Computed values

According to r²SCAN+rVV10, a single Cu adatom on Al(111) with Ag in a quarter of its top layer (remark: the added element's arrangement is assumed) has a nearest-neighbor Al distance at the saddle point of the minimum-barrier hop of 2.31 angstrom, a saddle-point height over the outermost atom of the clean surface, lowest-energy hopping path of 1.58 angstrom and a magnitude of the adatom's Hirshfeld spin moment at the transition state of the lowest-barrier hop of 0.00 μB.